Simulation summary

| Compound | Space group | System | Theory | Remark | Result |
|---|---|---|---|---|---|
| monoclinic (P21/c) HfO2 with Y on 12.5% of the cation sites and compensating vacancies on 3.12% of the O sites, with the dopants clustered on neighbouring sites | - | stress-free, Hf28Y4O62 cell | DFT-PBEsol | not checked against measurements | calculated E_gap (counting any defect levels) 3.73 eV |
| the gas-phase dissociation AsH2(OtBu)⁻ → AsH(OtBu)⁻ + H | - | - | ωB97M-V//ωB97X-D3(BJ) | not checked against measurements; the ion is at best metastable | dissociation energy at 0 K 1.58 eV |
| LaF3(0001) | - | ligand transfer F* + Hhfac → hfac* + HF, which hands hfac to a top La atom (originally bonded to 9 F), 1.33 nm² cell | ωB97M-V//r2SCAN+rVV10 | r2SCAN+rVV10 missed its lab check on barriers; includes a rearrangement after desorption; the barrier may be largely the molecule's release from another site; the saddle may be that of another motion | overall energy barrier, desorption included (largest energy rise from any state to any later state) 0.85 eV |
| amorphous InGaZnO4 of low density (4.75 g/cm³) | - | O atom (bonded to 2 In and 1 Ga at 1.85 to 2.14 Å), defect-free, quenched sample 5 | LAK on r2SCAN geometries | such values missed their lab check; a learned potential made the glass | ¹⁷O quadrupole coupling constant (C_Q) 2.91 MHz |
| BH* → B* + H* on Ru(10-15) | - | - | harmonic transition-state theory on r2SCAN+rVV10//rev-vdW-DF2 | the same calculation in rev-vdW-DF2 missed its lab check on barriers | log10(k1/s⁻¹), forward step, T = 200 °C 11.8; log10(k1/s⁻¹), forward step, T = 300 °C 12.0; log10(k1/s⁻¹), forward step, T = 400 °C 12.2; log10 of the backward rate constant in site⁻¹ s⁻¹ at 300 °C and unit coverages 9.2 |
| gas-phase reaction Ge(allyl)Cl3 → GeCl3 + allyl | - | - | CCSD(T)//PBE0-D3(BJ) | not checked against measurements; the program warned about an electronic state | DH_298 (bond dissociation enthalpy) 274.5 kJ mol⁻¹ |
| Bi3In5 | I4/mcm | r2SCAN structure | r2SCAN + Boltzmann transport with a constant relaxation time | this method missed its lab check on Hall coefficients for a constant mean free path; without dispersion, so weakly bound layers or chains may lie too far apart; a component's sign depends on the scattering that is assumed; may not be converged | initial slope dρ_H/dB of the ordinary Hall resistivity for B ∥ a at 295 K (negative if electron-like) -4.31 ×10⁻¹⁰ m³/C; normal Hall coefficient at 295 K in a weak magnetic field parallel to c (negative for n-type conduction) 0.542 ×10⁻¹⁰ m³/C; ordinary Hall coefficient R0 in the weak-field limit at 295 K, averaged over directions (negative for electron-like carriers) -2.69 ×10⁻¹⁰ m³/C |
| clean Si(001)-(2×1) surface | - | band of the Si-Si stretch of SiH2 bonded to C and Si (mixed with the motion of the slab's own bonds; one mode per cell) at the reacting site after the step SiH3CH3(g) → SiH2CH3* + H* (at the two atoms of one dimer (bare Si and bare Si)), 2.4 nm² cell | DFT-PBEsol | not checked against measurements; the product may have lower forms; rough, from few k-points | total in-plane IR intensity per cell (both components added) 0.1 km/mol |
| 4H-SiC(11-20) with all other sites capped by H | - | reaction SiHCl(g) → SiHCl* (addition to dangling bonds; one Si atom bonds to the bare site) at a bare Si atom, a neighbouring C bears H, 1.07 nm² cell | r2SCAN+rVV10 | this method missed its lab check on barriers; no saddle was found | ΔE‡ (from the start of the path) 0.00 eV |
| lone Cu atom on a substrate-free pristine 1H-MoS2 single layer | - | - | rev-vdW-DF2 on r2SCAN+rVV10 geometries | the same calculation in r2SCAN+rVV10 missed its lab check | E_bind at the most favourable binding site, free-atom reference, positive when bound 1.36 eV; ETS − E_free atom for penetration through the sheet 2.81 eV |
| α-Al2O3 | R-3c | interstitial Cu, charge 0, spin 1/2, about C1 symmetry | r2SCAN on HSE06 geometries | this charge is never the stable one | N↑ − N↓ summed over all Al atoms 0.29 electrons; N↑ − N↓ summed over all Cu atoms 0.23 electrons; N↑ − N↓ summed over all O atoms 0.48 electrons |
| gas-phase reaction Mo(EtCp)2H2 + NH3 → Mo(EtCp)H2(NH2) + EtCpH | - | - | r2SCAN-D4//PBE0-D3(BJ) | not checked against measurements | heat of reaction at 298 K (ΔH, negative if exothermic) 204.5 kJ mol⁻¹ |
| vacuum-separated ZrO2 (001) slab containing 4 cation layers and constructed from the monoclinic structure (space group P21/c) | - | with 2 H2O taken up on each face per 27 Å² cell | HSE06 on r2SCAN+rVV10 geometries | not checked against measurements; sensitive to the arrangement of H; the k-mesh can miss a band edge | mean ionization potential (IP) of the top and bottom surfaces 7.23 eV; electron affinity χ (two-surface average) 1.84 eV; calculated E_gap (counting any surface states) 5.39 eV |
| a-Si3N4 with an areal density of 4.3 per nm² for NH2 and 4.3 per nm² for NH | - | tricarbonyl(trimethylenemethane)ruthenium adsorbed on a full inhibitor layer of butanal (bound by butanal → C4H8O*; 0.9 per nm²), 1.16 nm² cell, gas at 10 Pa | transition-state theory on HSE06-D3(BJ)//r2SCAN+rVV10 | not checked against measurements; one patch of a glass that a learned potential made; the slab has a lower form; with estimated vibrations | log10 θeq of the intact molecule at 250 °C, neglecting reactions -6.6 |
| an O vacancy near the interface of amorphous HfO2 on amorphous InGa3Zn2O8 | - | 0.7 Å into the amorphous InGa3Zn2O8 from interface 2 | HISS | one site in one model; one charge is only metastable; the glass itself may hold the carrier; a lower structure may be missing; the same calculation in HSE06 missed its lab check | ε(+2/+1) − E_VBM, a-InGa3Zn2O8 4.65 eV; ε(+2/0) − E_VBM, a-InGa3Zn2O8 3.92 eV |
| wet-etch step in which HF in water breaks the Si-N bond of the SiCN cluster model Si(NH2)3-NHSi(CH3)3 | - | 3 further explicit waters, etchant at 1 mol/L, associative path | ωB97M-V/C-PCM//B3LYP-D4 | this method missed its lab check | ΔG(TS4) vs. separated reactants (Si–N cleavage, 25 °C) -2.3 kJ mol⁻¹; G(product complex) − G(separated reactants) at 25 °C -66.2 kJ mol⁻¹ |